Computed values

* MgCN2 in R-3m, -0.5% uniaxial strain along [0001]: hybrid DFT (HSE06) calculated min. direct gap 5.878 eV, strain energy 0.335 meV per atom, σ (uniaxial, tension positive) -1.810 GPa
* BaSnF6 in R-3m, +1% uniaxial strain along [11-20]: hybrid DFT (HSE06) calculated min. direct gap 7.604 eV, strain energy 0.258 meV per atom, σ (uniaxial, tension positive) 0.530 GPa
* ZrGe5N8 in R-3m: DD-RSH-CAM calculated min. direct gap 2.364 eV
* Cd4S3Te in P-4m2: hybrid DFT (HSE06) calculated min. direct gap 1.416 eV